Calculated properties

Within transition-state theory on r2SCAN+rVV10, the reaction N-SiH2(NH2)* + NH3 → N-SiH(NH2)2* + H2 (co-reactant's ligand exchange; following N-H* + SiH2(NEt2)2 → N-SiH2(NEt2)* + HNEt2 and then N-SiH2(NEt2)* + NH3 → N-SiH2(NH2)* + HNEt2; the grafted Si is bonded to one NH of the surface) on NH$_{2}$/NH-terminated β-Si$_{3}$N$_{4}$(0001) (6.0 and 6.0 nm⁻², respectively) (calculated in a cell of 1.50 square nanometers) (remark: this method missed its lab check on barriers) is found to have a log10 of the gas-surface reaction rate per available site (s⁻¹) at a reactant partial pressure of 1 Torr and 100 °C of -13.3, a log10 of the gas-surface reaction rate per available site (s⁻¹) at a reactant partial pressure of 1 Torr and 200 °C of -10.2, a log10 of the gas-surface reaction rate per available site (s⁻¹) at a reactant partial pressure of 1 Torr and 300 °C of -8.2, a log10 of the gas-surface reaction rate per available site (s⁻¹) at a reactant partial pressure of 1 Torr and 400 °C of -6.7, a log10 of the first-order rate constant in s⁻¹ for barrier crossing from the adsorbed state at 100 °C of -8.5 and a log10 of the first-order rate constant in s⁻¹ for barrier crossing from the adsorbed state at 200 °C of -4.3.

Within transition-state theory on HSE06-D3(BJ)//r2SCAN+rVV10, the etch step Cl2(g) → Cl (on the site's neighbour Ge) + Cl (on the site's own Si), with the surface's Si-Ge parted (the first reaction of Cl2 near the Si-Si back bond of (*Ge)(*GeH)(*Si)SiH) on (100)-oriented Si$_{0.5}$Ge$_{0.5}$ with a 2×1 surface whose dimer atoms each carry one H (at a site with one Si that starts bonded to H at 1.49, Si at 2.36, Ge at 2.40 and Ge at 2.45 Å, 1.22 nm² cell) (remark: r2SCAN+rVV10 missed its lab check on barriers; another bond may react more easily; one random arrangement of the alloy) is found to have a log10 of the forward rate per vacant site (s⁻¹) from the gas at a reactant partial pressure of 1 Torr and 25 °C of -2.4, a log10 of the forward rate per vacant site (s⁻¹) from the gas at a reactant partial pressure of 1 Torr and 250 °C of -0.1, a log10 of the forward rate per vacant site (s⁻¹) from the gas at a reactant partial pressure of 1 Torr and 600 °C of 1.3, a base-10 logarithm of the first-order rate constant in s⁻¹ for reaction of the adsorbed reactant at 25 °C of 3.4, a base-10 logarithm of the first-order rate constant in s⁻¹ for reaction of the adsorbed reactant at 250 °C of 7.3 and a base-10 logarithm of the first-order rate constant in s⁻¹ for reaction of the adsorbed reactant at 600 °C of 9.3.

Within transition-state theory on rev-vdW-DF2//r2SCAN+rVV10, the etch step (*Ge)(*GeH)Ge(OH)2 + HF(g) → (*Ge)GeF(OH)2 + *GeH2 (HF breaking the Ge-Ge chain bond; once the site has reacted with 1 H2O) on Ge(110), with one H on each top Ge atom (1.36 nm² cell) (remark: r2SCAN+rVV10 missed its lab check on barriers; a higher saddle may lie on the way) is found to have a log10 of the forward rate per vacant site (s⁻¹) from the gas at a reactant partial pressure of 1 Torr and 25 °C of -14.2, a log10 of the forward rate per vacant site (s⁻¹) from the gas at a reactant partial pressure of 1 Torr and 250 °C of -6.9, a log10 of the forward rate per vacant site (s⁻¹) from the gas at a reactant partial pressure of 1 Torr and 600 °C of -2.9, a base-10 logarithm of the first-order rate constant in s⁻¹ for reaction of the adsorbed reactant at 25 °C of -13.2, a base-10 logarithm of the first-order rate constant in s⁻¹ for reaction of the adsorbed reactant at 250 °C of -2.2 and a base-10 logarithm of the first-order rate constant in s⁻¹ for reaction of the adsorbed reactant at 600 °C of 3.8.

The reaction Zn-O-H* + GaMe3 → Zn-O-GaMe2* + CH4 (next cycle's ligand exchange; following O-H* + ZnMe2 → O-ZnMe* + CH4 and then O-ZnMe* + H2O → O-Zn(OH)* + CH4; the grafted Zn is bonded to one O and one OH of the surface) on SiO$_{2}$(101) (α-cristobalite, 4.9 single silanols/nm²) (calculated in a cell of 1.63 square nanometers) was studied in transition-state theory on r2SCAN+rVV10 (remark: this method missed its lab check on barriers; a higher saddle may lie on the way; a lower path may exist), where its log10 of the gas-surface reaction rate per available site (s⁻¹) at a reactant partial pressure of 1 Torr and 200 °C equals 0.7, its log10 of the gas-surface reaction rate per available site (s⁻¹) at a reactant partial pressure of 1 Torr and 300 °C equals 0.7, its log10 of the gas-surface reaction rate per available site (s⁻¹) at a reactant partial pressure of 1 Torr and 400 °C equals 0.6, its log10 of the first-order rate constant in s⁻¹ for barrier crossing from the adsorbed state at 100 °C equals -1.3, its log10 of the first-order rate constant in s⁻¹ for barrier crossing from the adsorbed state at 200 °C equals 1.6 and its log10 of the first-order rate constant in s⁻¹ for barrier crossing from the adsorbed state at 300 °C equals 3.4.

Within transition-state theory on rev-vdW-DF2//r2SCAN+rVV10, the reaction PH3(g) → PH2* + H* (dissociative adsorption; PH2 goes to the Ga atom and H to the As atom) at two bonded surface atoms (bare Ga and bare As) on clean GaAs(110) with its in-plane lattice constants changed by −3.0% (cell cross-section 1.27 nm² parallel to the surface) (remark: r2SCAN+rVV10 missed its lab check on barriers) is found to have a log10 of the rate in s⁻¹ per unoccupied site for gas-phase reactant at 1 Torr crossing the barrier at 400 °C of -3.6, a log10 of the rate in s⁻¹ per unoccupied site for gas-phase reactant at 1 Torr crossing the barrier at 550 °C of -2.4, a log10 of the rate in s⁻¹ per unoccupied site for gas-phase reactant at 1 Torr crossing the barrier at 700 °C of -1.6, a log₁₀ of the first-order rate constant for reaction from the adsorbed state, in s⁻¹, at 400 °C of 2.5, a log₁₀ of the first-order rate constant for reaction from the adsorbed state, in s⁻¹, at 550 °C of 4.4 and a log₁₀ of the first-order rate constant for reaction from the adsorbed state, in s⁻¹, at 700 °C of 5.6.

The etch step H2O2(g) → H2O (near the surface, with no covalent bond to it) + O (on a further Si and a further Si), with the surface's Si-Si parted (the first reaction of H2O2 near the Si-Si dimer bond of (*Si)2(*SiH)SiH; biaxially strained by -2%) on dimerized Si(100)-(2×1) with one terminal Si-H bond per dimer atom (computational cell spanning 1.14 nm² in the surface plane) was studied in transition-state theory on rev-vdW-DF2//r2SCAN+rVV10 (remark: r2SCAN+rVV10 missed its lab check on barriers; another bond may react more easily), where its log10 of the forward rate per vacant site (s⁻¹) from the gas at a reactant partial pressure of 1 Torr and 25 °C equals -3.9, its log10 of the forward rate per vacant site (s⁻¹) from the gas at a reactant partial pressure of 1 Torr and 250 °C equals -1.3, its log10 of the forward rate per vacant site (s⁻¹) from the gas at a reactant partial pressure of 1 Torr and 600 °C equals 0.3, its base-10 logarithm of the first-order rate constant in s⁻¹ for reaction of the adsorbed reactant at 25 °C equals 2.6 and its base-10 logarithm of the first-order rate constant in s⁻¹ for reaction of the adsorbed reactant at 250 °C equals 6.3.

Within transition-state theory on RPBE//r2SCAN+rVV10, the reaction H(g) + SiH2Cl* → SiH2* + HCl(g) (abstraction by a radical) at a surface Si atom on otherwise H-covered 4H-SiC(0001) (a neighbouring Si bears H, 0.98 nm² cell) (remark: r2SCAN+rVV10 missed its lab check on barriers) is found to have a log10 of the rate in s⁻¹ per unoccupied site for gas-phase reactant at 1 Torr crossing the barrier at 1100 °C of 4.5, a log10 of the rate in s⁻¹ per unoccupied site for gas-phase reactant at 1 Torr crossing the barrier at 1350 °C of 4.7 and a log10 of the rate in s⁻¹ per unoccupied site for gas-phase reactant at 1 Torr crossing the barrier at 1600 °C of 4.8.